Computed values

Formula; Space group; Case; Theory; Remark; Result
beta-Si3N4; -; phosphorus atom occupying a silicon lattice site adjacent to hydrogen at an interstitial site (P_Si–H_i), net spin 0 μB at charge +2 and 1 μB at charge +1, in a metastable form at charge +2; HISS + one-dimensional multiphonon theory with HSE06 coupling; "a lower electronic state was found; it has rearranged away from the named sites; one charge is never the lowest (negative U); the pair isn't bound at some charges; the carrier changes its orbital on the way; one vibration describes it poorly; such values missed their lab check badly, and real capture can be far faster"; direct multiphonon capture cross-section at 300 K (hole capture at charge +1) 2.3e-21 cm²
monoclinic HfO2; P21/c; C on O's site, on the O site with 4 Hf neighbours at a mean 2.20 Å, net spin 1 μB at charge +1 and 0 μB at charge 0, in a metastable form at charge +1; r2SCAN + one-dimensional multiphonon theory with HSE06 coupling; "one charge is never the lowest (negative U); the spin is unsure; other routes probably dominate; depends on where the coupling is taken; such values missed their lab check badly, and real capture can be far faster"; direct multiphonon capture cross-section at 300 K (electron capture at charge +1) 4.9e-18 cm²
InGaZnO4; P2/m; interstitial N, with its cations ordered, net spin 0 μB at charge +3 and 1 μB at charge +2; DD-r2SCAN + one-dimensional multiphonon theory with HSE06 coupling; "an unsure charge correction; the repulsion is overstated; such values missed their lab check badly, and real capture can be far faster"; direct multiphonon capture cross-section at 300 K (hole capture at charge +2) 8.8e-22 cm²
4H-SiC; P63mc; iridium at an interstitial site (Ir_i), net spin 0 μB at charge +3 and 1 μB at charge +2; DD-r2SCAN + one-dimensional multiphonon theory with HSE06 coupling; "one charge is never the lowest (negative U); the repulsion is overstated; such values missed their lab check badly, and real capture can be far faster"; direct multiphonon capture cross-section at 300 K (hole capture at charge +2) 7.5e-23 cm²
diamond-cubic Ge; Fd-3m; vacancy of Ge next to interstitial F, net spin 1 μB at charge 0 and 2 μB at charge -1; HSE06 + one-dimensional multiphonon theory; "the spin is unsure; from an extrapolated curve; other routes probably dominate; such values missed their lab check badly, and real capture can be far faster"; "direct multiphonon capture cross-section at 300 K (electron capture at charge 0) 5e-19 cm²; direct multiphonon capture cross-section at 150 K (electron capture at charge 0) 3.4e-22 cm²; direct multiphonon capture cross-section at 450 K (electron capture at charge 0) 1e-17 cm²; direct multiphonon capture coefficient at 300 K (electron capture at charge 0) 1.3e-11 cm³/s; activation energy of the capture cross-section near 300 K (electron capture at charge 0) 0.23 eV; direct multiphonon capture cross-section at 300 K (hole capture at charge -1) 6.3e-16 cm²"
hafnon (HfSiO4); -; phosphorus atom occupying a silicon lattice site (P_Si), net spin 1 μB at charge 0 and 0 μB at charge -1; DD-r2SCAN + one-dimensional multiphonon theory with HSE06 coupling; "one charge is never the lowest (negative U); it has rearranged away from the named sites; one vibration describes it poorly; near or past the s-wave limit, so it only shows fast capture; such values missed their lab check badly, and real capture can be far faster"; direct multiphonon capture cross-section at 300 K (electron capture at charge 0) 1.4e-13 cm²
zinc-blende GaAs; F-43m; Ti on Ga's site, net spin 1 μB at charge 0 and 2 μB at charge -1; HISS + one-dimensional multiphonon theory with HSE06 coupling; such values missed their lab check badly, and real capture can be far faster; direct multiphonon capture cross-section at 300 K (electron capture at charge 0) 3.8e-22 cm²
zinc-blende SiGe; -; silicon interstitial (Si_i), an ordered alloy, net spin 1 μB at charge +1 and 0 μB at charge 0; HSE06 + one-dimensional multiphonon theory; "one charge is never the lowest (negative U); one vibration describes it poorly; from an extrapolated curve; other routes probably dominate; such values missed their lab check badly, and real capture can be far faster"; "direct multiphonon capture cross-section at 300 K (electron capture at charge +1) 5.8e-20 cm²; direct multiphonon capture cross-section at 150 K (electron capture at charge +1) 2.2e-23 cm²; direct multiphonon capture cross-section at 450 K (electron capture at charge +1) 2.7e-18 cm²; direct multiphonon capture coefficient at 300 K (electron capture at charge +1) 1.2e-12 cm³/s; activation energy of the capture cross-section near 300 K (electron capture at charge +1) 0.27 eV"